Computed values

monoclinic HfO2 (space group P21/c), Sn on Hf's site next to interstitial Cu, charge -1, atom: Sn with 6 O at 2.09 to 2.68 Å and 1 Cu at 2.42 Å, part of the defect by HSE06 ΔSCF on r2SCAN geometries (remark: such values missed their lab check, which had only other elements) => Sn 3d XPS chemical shift vs. Sn on the Hf site (q = 0) -2.17 eV